| Crystal | Symmetry | Case | Theory | Average volume per atom [Å³ per atom] |
|---|---|---|---|---|
| titanium tin selenide (TiSnSe4) | No. 10 | at 4 GPa | DFT-LDA | 21 |